DFT results

GaAs(110), with one OH on each top Ga and one H on each top As, etch step *Ga + *OH + HBr(g) → *Ga-Br + H2O(g) (HBr turning OH into H2O), surface area of 1.35 nm² per cell by r2SCAN+rVV10 (remark: the saddle covers only a later part of the step; the surface is metastable, as it has a lower form) -> zero-point energy (ZPE) contribution to the barrier height, relative to the path's starting point 0.01 eV, ZPE correction to the transition-state energy (vs. separated reactants) 0.16 eV